Compound	Space group	System	experimental value	Theory	Remark	Result
Ag2InF5	Cmcm, No. 63	+1% biaxial strain in the (010) plane, other dimensions held	-	GW (G₀W₀@HSE06)	-	calculated smallest direct gap 4.779 eV
Ti6ZnGa	Pm-3	-	-	DFT (PBEsol)	-	calculated band gap 0.00 eV
In5AsSb4	R3m, No. 160	+1.5% biaxial strain in the (0001) plane	-	DFT (r2SCAN)	-	strain normal to the (0001) plane -0.870 %
CrRh4	I4/m, No. 87	-	-	DFT (PBEsol)	-	density of states within about 0.2 eV of the Fermi level 1.113 states/eV per atom; spin polarisation near the Fermi level 11.30 %; largest spin moment on one atom 1.562 μB
LiGaSnSe4	I-4, No. 82	-	-	DFT (PBEsol)	-	calculated smallest direct gap 1.219 eV
C2N2S3	Pnma, No. 62	on the lattice of C2N2Se3	-	GW (G₀W₀@r2SCAN)	-	calculated smallest direct gap 5.310 eV
TiTaNiGe5	P4/mmm, No. 123	-	-	SevenNet-0 (machine-learned potential)	doubtful: the cell is unstable against strain in DFT	elastic constant C11 137.9 GPa; elastic constant C12 166.3 GPa; elastic constant C13 94.89 GPa; elastic constant C33 160.4 GPa; elastic constant C44 -75.25 GPa
Pb3Sn2Se2Te3	C2/m, No. 12	-	-	DFT (r2SCAN)	-	calculated smallest direct gap 0.397 eV
Li3PO4	P-43m	-	Li3PO4 (γ, Pnma): band gap = 8.0 eV (single crystal)	hybrid DFT (HSE06)	-	calculated smallest direct gap 8.366 eV; median energy of the optical transitions 15.45 eV
Cu2GeSTe2	Imm2	-	-	DFT (r2SCAN)	-	lattice constant a 4.182 Å; lattice constant b 12.25 Å; lattice constant c 5.567 Å; density 5.671 g/cm³; mean distance to the nearest neighbour 2.386 Å; shortest distance from Te to its first shell of neighbours 2.549 Å
MnAu2In	Pmmm	-	-	DFT (PBEsol)	doubtful	magnetocrystalline anisotropy (positive for an easy axis) -0.064 meV/atom
Ta7Mo	R-3m, No. 166	-	-	DFT (r2SCAN)	-	calculated band gap 0.00 eV